DFT results

monoclinic CsRbPaF7 in P2/c, No. 13 | r2SCAN+rVV10 | cell volume per atom 20.7 Å³ per atom
monoclinic K3AgCl6 in P21/c, No. 14 | HSEsol | cell volume per atom 28.9 Å³ per atom
hexagonal LuAgGa in P-62m, No. 189 | r2SCAN | B0 90 GPa
tetragonal Sc3MgH4 in P4/mmm, No. 123 | PBE | net magnetization 0.00 μB/atom
monoclinic Sc2MnCo2Ni in C2/m, No. 12 | r2SCAN | net magnetization 0.81 μB/atom
orthorhombic MnIBr in Pmn21, No. 31 | r2SCAN | cell volume per atom 30.0 Å³ per atom
Li3Fe5Mo2O10 in P-1 | r2SCAN+U | formation energy per atom -1.77 eV/atom
hexagonal K2NaP in P63/mmc, No. 194 | r2SCAN+rVV10 | formation energy per atom -0.42 eV/atom
cubic perovskite SrNbO3, bands: r2scan | r2SCAN | bandwidth W of the frontier d states 3.86 eV | largest hopping integral in the frontier d bands 0.418 eV | variation in orbital energy among the frontier d orbitals 0.00 eV
orthorhombic NbPd2 in Immm, No. 71 | r2SCAN | B0 212 GPa
Tl2MnCl6 in Fm-3m | r2SCAN | largest local moment 2.88 μ_B | magnetization 0.00 T | energy of the lowest non-ferromagnetic order relative to the ferromagnetic state -4 meV per magnetic atom
tetragonal BHF2 in P41212, No. 92 | r2SCAN+D4 | cell volume per atom 12.5 Å³ per atom
tetragonal Li5Fe4O9 in I-4m2, No. 119 | r2SCAN+U | cell volume per atom 11.1 Å³ per atom
ZnBeS2 in I-42d | PBE | cell volume per atom 18.0 Å³ per atom
Ni3O3F in R-3m | r2SCAN+U | net magnetization 0.14 μB/atom
rhombohedral NiVCl6 in R-3, No. 148 | r2SCAN+U | cell volume per atom 20.8 Å³ per atom